- matlockite-type BaFCl in P4/nmm, #129, neutral vacancy on the Cl sublattice, supercell size: 24 atoms: GGA-PBEsol mean radial displacement of the defect's first coordination shell (positive outward) -0.007 angstrom, largest atomic shift in the host crystal 0.026 angstrom
- trigonal Ga2PSb in P3m1, #156, neutral Sb-on-P antisite defect, supercell size: 36 atoms: GGA-PBE mean radial displacement of the defect's first coordination shell (positive outward) 0.200 angstrom, largest atomic shift in the host crystal 0.223 angstrom